DFT results

| Compound | System | Method | Remark | ΔEf^eff vs. stoichiometric bulk at 300 °C [eV] |
|---|---|---|---|---|
| the Al vacancy on Al-terminated CsCl-type RuAl(111) | ideal cut, lowest-energy termination | DFT (PBEsol) | not checked against measurements; this ideal face wouldn't be stable in equilibrium; uses lower magnetic states in which it wasn't relaxed | 0.54 |